compound  system  functional  remark  log10 of the equilibrium fractional coverage by the intact molecule, ignoring reactions (250 °C)
SiOCH model surface of methylated a-SiO2 (2.8 Si-CH3/nm², 1.4 OH/nm²)  tricarbonyl(trimethylenemethane)ruthenium adsorbed on a full inhibitor layer of methanesulfonic acid (bound by MeSO3H + OH* → CH3SO3* + H2O; 0.7 per nm²), lateral cell area 1.45 nm², under 10 Pa of gas  transition-state theory on ωB97M-V//r2SCAN+rVV10  not checked against measurements; one patch of a glass that a learned potential made; the slab may have a lower form; with estimated vibrations  -9.4